BIn2NP2 [Cm, no. 8], -0.75% strain applied along the [001] axis by revTPSS → density of electronic states g(E) within roughly 0.2 eV on either side of the Fermi level 0.047 states/eV per atom
F6IrSn [R-3, no. 148] by DFT-LDA → density of electronic states g(E) within roughly 0.2 eV on either side of the Fermi level 0.825 states/eV per atom
CaLaSi2 [Cmcm, no. 63], lattice fixed to that of BaLaSi2 by HISS → density of electronic states g(E) within roughly 0.2 eV on either side of the Fermi level 0.471 states/eV per atom
Hf2NbBi [P4/mmm] by HISS → density of electronic states g(E) within roughly 0.2 eV on either side of the Fermi level 0.496 states/eV per atom, average Fermi velocity 5.314 10⁵ m/s, shear modulus (VRH average) 69.56 GPa, E_Hill 177.3 GPa, elastic modulus C11 214.7 GPa, elastic modulus C12 101.6 GPa
rock-salt HfN [Fm-3m], +5.4% shear strain between [001] and [110] by MS2 → density of electronic states g(E) within roughly 0.2 eV on either side of the Fermi level 0.284 states/eV per atom, average Fermi velocity 11.21 10⁵ m/s, E_strain 12.91 meV atom⁻¹, shear stress σ_s 6.774 GPa
MoSiZr [P-62m, no. 189] by OFR2 → density of electronic states g(E) within roughly 0.2 eV on either side of the Fermi level 1.101 states/eV per atom
Al3Ir [P-3m1, no. 164] by DFT (PBEsol) → density of electronic states g(E) within roughly 0.2 eV on either side of the Fermi level 0.412 states/eV per atom, unscreened plasma energy averaged over polarisation directions 6.349 eV, ab-plane unscreened plasma frequency 6.386 eV, Drude plasma energy ħω_p along the c axis 6.274 eV, orientationally averaged ρλ figure of merit 9.945 10⁻¹⁶ Ω m², product of resistivity and electron mean free path in the ab plane 9.824 10⁻¹⁶ Ω m²
BIn2Ir2 [Immm, no. 71] by rVV10 → density of electronic states g(E) within roughly 0.2 eV on either side of the Fermi level 0.318 states/eV per atom
Ag4GaMgZn2 [P4/mmm, no. 123] by DFT (PBEsol) → density of electronic states g(E) within roughly 0.2 eV on either side of the Fermi level 0.237 states/eV per atom
CGeSi3Sn5 [Cm, no. 8], -4.5% biaxial strain parallel to (001), zero out-of-plane strain by DFT (PBEsol) → density of electronic states g(E) within roughly 0.2 eV on either side of the Fermi level 0.070 states/eV per atom, E_strain 52.86 meV atom⁻¹, mean in-plane stress (negative in compression) -8.403 GPa
Pd5Ta [Cmmm, no. 65], +2.4% biaxial strain parallel to (010), zero out-of-plane strain by WC → density of electronic states g(E) within roughly 0.2 eV on either side of the Fermi level 0.543 states/eV per atom
Co3Rh [Pm-3m], on the lattice of Ir3Rh by r2SCAN meta-GGA → density of electronic states g(E) within roughly 0.2 eV on either side of the Fermi level 0.830 states/eV per atom, average Fermi velocity 3.921 10⁵ m/s, spin polarization near E_F -73.79 %, largest local magnetic moment (spin contribution) 2.197 μB
HfWTi2C4 [R3m] by r2SCAN+SOC → density of electronic states g(E) within roughly 0.2 eV on either side of the Fermi level 0.232 states/eV per atom
C2YZr [P4/mmm, no. 123] by vdW-DF-cx → density of electronic states g(E) within roughly 0.2 eV on either side of the Fermi level 0.422 states/eV per atom, average Fermi velocity 6.286 10⁵ m/s
MoReSi [P-62m, no. 189] by TPSS → density of electronic states g(E) within roughly 0.2 eV on either side of the Fermi level 0.523 states/eV per atom
Al3As2GaN2 [P3m1, no. 156] by DFT (PBEsol) → density of electronic states g(E) within roughly 0.2 eV on either side of the Fermi level 0.106 states/eV per atom